First-principles data

compound & symmetry & case & method & length of lattice vector a [Å] & c [Å] & mass per unit volume [g/cm³] & mean nearest-neighbour distance [Å] & d_min(Fe–first shell) [Å] & longest Fe–neighbour distance in the first coordination sphere [Å] & experiment \\
\hline
FeSe & P63/mmc & -0.75% uniaxial strain along [1-100] & GGA-PBEsol & 3.711 & 4.910 & 7.606 & 2.461 & 2.455 & 2.478 & unstrained FeSe (NiAs type, P63/mmc): a = 3.61, c = 5.87 Å; unstrained FeSe (hexagonal, P63/mmc): density = 6.7 g/cm³ (298 K) \\